First-principles data

| formula | space group | case | functional | remark | result |
|---|---|---|---|---|---|
| Pt3CoSi8 | Cmmm, No. 65 | - | DFT (r2SCAN) | doubtful: it includes the strain energy of another functional's geometry | energy of formation -0.4 eV/atom |
| VNbTi2O8 | Pmmm, No. 47 | - | DFT (PBE) | - | lattice constant a 2.977 Å; lattice constant b 6.606 Å; lattice constant c 6.648 Å; density 4.668 g/cm³; mean distance to the nearest neighbour 1.979 Å; shortest distance from Nb to its first shell of neighbours 1.999 Å |
| FePt2Li | P4/mmm | - | DFT (PBEsol) | not the ground state | longitudinal speed of sound in a polycrystal 4.271 km/s; transverse speed of sound in a polycrystal 2.086 km/s; elastic Debye temperature 294.9 K |
| In5Sb2As3 | C2, No. 5 | - | PET-OMat-S+D3(BJ) (machine-learned potential) | - | elastic Debye temperature 211.0 K |
| SnCsI2Br | Imma, No. 74 | ordered Imma structure | DFT (r2SCAN) | - | mean electron mass 0.09 m_e |
| Ba2Pd7Hg3O14 | C2/m | +2.4% uniaxial strain along [001] | PET-OMAD-S (machine-learned potential) | - | energy relative to the unstrained cell 3.608 meV/atom; uniaxial stress, positive in tension 3.542 GPa |
| PbTiBa2O6 | P4/mmm, No. 123 | at 5 GPa | DFT (r2SCAN) | - | volume 14 Å³/atom |
| Ga3P2As | P3m1, No. 156 | at 2 GPa | HSE06@PBE | - | calculated band gap 2.0 eV |
| SnHf3O8 | C2/m | - | DFT (PBE) | - | mean electron mass 0.48 m_e |
| AlGaN2 | P3m1, No. 156 | biaxial ε∥ = +2%, (0001) plane | DFT (PBE) | - | strain normal to the (0001) plane -0.989 % |
| AlInP2 | P3m1, No. 156 | biaxial ε∥ = -1%, (11-20) plane | DFT (PBEsol) | - | volume 23 Å³/atom |
| Ge5SiN8 | R-3m | - | MACE-MPA-0 (machine-learned potential) | - | lowest optical phonon at the zone centre (negative if imaginary) 158.2 cm⁻¹ |